Within r²SCAN, MgSrBaAs2 (space group No. 8) is found to have a mean distance from Ba to its 7 nearest neighbours of 3.403 Å and a mean distance from Sr to its 7 nearest neighbours of 3.325 Å.
Within r²SCAN, Ba3SrH6Br2 (space group Cm) is found to have a mean distance from Ba to its 7 nearest neighbours of 2.743 Å and a mean distance from Sr to its 7 nearest neighbours of 2.665 Å.